When an unsupported 6-cation-layer Hf0.5Zr0.5O2 (010) slab cleaved from the centrosymmetric orthorhombic Pbcn phase (indexed on a 4.9 × 5.7 × 5.2 Å cell, Hf and Zr in alternate planes, with 1 H2O taken up on each face per 26 Å² cell) is calculated with one-shot HSE06 on r2SCAN+rVV10 orbitals and geometries (remark: not checked against measurements; it may have no barrier to the lower form; only metastable), the relative energy (references: bulk monoclinic P21/c and free H2O, 0 K) is 236.3 meV per cation.

When a polar o-phase (Pca21) HfO2 (010) film with 8 layers of metal ions and vacuum on both sides (polar axis c, with 2 H2O taken up on each face per 26 Å² cell) is calculated with r2SCAN on r2SCAN+rVV10 geometries (remark: not checked against measurements), the relative energy (references: bulk monoclinic P21/c and free H2O, 0 K) is 23.8 meV per cation and the parent-crystal ΔE vs. bulk monoclinic (P21/c) is 61.7 meV per cation.